According to DFT (PBEsol), Ba2GaO3Br [P4/nmm] has an average electron effective mass of 0.34 m₀.

According to DFT (PBEsol), Cd3Mg3S2Te4 [Pm] has an average electron effective mass of 0.15 m₀.

According to HSE06 hybrid DFT, fergusonite lutetium orthotantalate [C2/c] (-1% biaxial strain in the (001) plane) has an average electron effective mass of 1.43 m₀.

According to r²SCAN+D3(BJ), Se3Te2 [Cc] (+2.4% biaxial strain in the (001) plane) has an average electron effective mass of 0.45 m₀.

At the WC level, 3R-silver aluminum oxide (+1.5% uniaxial strain along [11-20], other dimensions held) shows an average electron effective mass of 0.48 m₀.

At the HSE06 hybrid DFT level, LaSbO4 [I41/a] shows an average electron effective mass of 0.46 m₀.

At the DFT (PBEsol) level, Cd2Mg6S5Te3 [P3m1] (+0.5% biaxial strain in the (0001) plane) shows an average electron effective mass of 0.22 m₀.

According to HSE06 hybrid DFT, GaAlBAs3 [Cm] (remark: doubtful) has an average electron effective mass of 0.33 m₀.

At the HSE06+D3 level, WSBr4 (tungsten sulfide tetrabromide) [P-1] (at 1 GPa) shows an average electron effective mass of 2.85 m₀.

According to HISS, CO2 (carbon dioxide) [Pbcn] (at 1 GPa) has an average electron effective mass of 0.72 m₀.

According to rev-vdW-DF2, W4Se5S3 [Cm] (remark: doubtful) has an average electron effective mass of 0.50 m₀.

According to mBJ, coesite (silicon dioxide) (+2% biaxial strain in the (100) plane) has an average electron effective mass of 0.53 m₀. Measurements on SiO2 (amorphous) find an electron mass of 0.5 m_e (film, tunnelling effective mass, thermally grown thin oxide, Fowler-Nordheim tunnelling).

At the DFT-LDA level, C16H6F4N2O2 [P21/c] (at 6 GPa) (remark: doubtful) shows an average electron effective mass of 3.70 m₀.

At the HSE12s level, a sheet of Sn4Se3Te (remark: doubtful) shows an average electron effective mass of 0.16 m₀.

At the HSE06 hybrid DFT level, HgMoO4 (mercuric molybdate) [I4_1/a] shows an average electron effective mass of 0.57 m₀.

According to rev-vdW-DF2, W3MoS8 [Imm2] (at 8 GPa) (remark: doubtful) has an average electron effective mass of 0.45 m₀.

At the DFT (PBEsol) level, Tl5Br4I [C2/m] (remark: doubtful) shows an average electron effective mass of 0.29 m₀.

At the r²SCAN+rVV10 level, C26H10F4S4 [P2_1/c] (at 1.5 GPa) shows an average electron effective mass of 9.00 m₀.

At the TASK level, BaHfSe3 [Amm2] shows an average electron effective mass of 0.26 m₀.

At the DFT-LDA level, LiNbRuGe [F-43m] shows an average electron effective mass of 0.32 m₀.

At the DFT (PBEsol) level, Al4GaP5 [I-4] (on the lattice of Al4GaAs5) (remark: doubtful) shows an average electron effective mass of 0.35 m₀.

According to DFT-LDA, C12H10Cl2HgN2O4 [P-1] (-4.5% biaxial strain in the (001) plane) has an average electron effective mass of 4.27 m₀.

At the r2SCAN meta-GGA level, Cd4HgS4Te [Cm] shows an average electron effective mass of 0.10 m₀.

According to GAM, AgCuCdSiS4 [I-4] has an average electron effective mass of 0.23 m₀.

At the DFT (PBEsol) level, V4Fe2NiPtSn4 [I-4] (remark: doubtful) shows an average electron effective mass of 0.46 m₀.

According to r2SCAN meta-GGA, Cs2InH5 [P4/mmm] (+2% uniaxial strain along [110]) has an average electron effective mass of 0.42 m₀.

At the HSE06 hybrid DFT level, Ag2ZnSnSe3Te [Cm] shows an average electron effective mass of 0.09 m₀.

At the DFT (PBEsol) level, Mg4CoSTe4 [I-4] shows an average electron effective mass of 1.61 m₀.

According to DFT (PBEsol), K2AgRhCl6 [Fm-3m] has an average electron effective mass of 0.41 m₀.

According to DFT (PBEsol), chalcopyrite cadmium silicon diarsenide has an average electron effective mass of 0.05 m₀.

According to HSE06 hybrid DFT, NaHCl2 [Pnnm] has an average electron effective mass of 0.42 m₀.

At the DFT-LDA level, Ga4Se3S [P6_3mc] shows an average electron effective mass of 0.13 m₀.